monoclinic ZrO2 [P21/c], Hf on Zr's site next to N on O's site, charge +2, spin 1/2, on the O site with 3 Zr at a mean 2.09 Å, about C1 symmetry, nucleus: Zr with 7 O at 2.03 to 2.29 Å, 3.12 Å from the atom with the most spin / r2SCAN on HSE06 geometries (remark: the isotropic part lacks core polarization; in a test radical the isotropic part was over 25% off the all-electron value) / Zr-91 spin-dipolar hyperfine constant A_dip (A∥ = A_iso + 2A_dip) -2.95 MHz
gas-phase ligand-exchange reaction BBr₃ + Al(C₂H₅)₃ → BBr₂CH₂CH₃ + Al(C₂H₅)₂Br / transition-state theory with Eckart tunneling on ωB97M-V//ωB97X-D3(BJ) (remark: not checked against measurements; overstated, as the saddle lies below the reactants) / log10(k∞/k_coll) at 100 °C -6.1 / log10(k∞/k_coll) at 200 °C -6.2 / log10(k∞/k_coll) at 300 °C -6.2 / log10(k∞/k_coll) at 400 °C -6.1